First-principles data

Q: What does r²SCAN+rVV10 give for Cu(C3H4O3N)2·2H2O [P-1]?
A: The formation energy is -0.60 eV per atom.

Task: estimate the r²SCAN+rVV10 result for cubic CsHgCl3 [Pm-3m].
Answer: states at the Fermi level 0.037 per eV per atom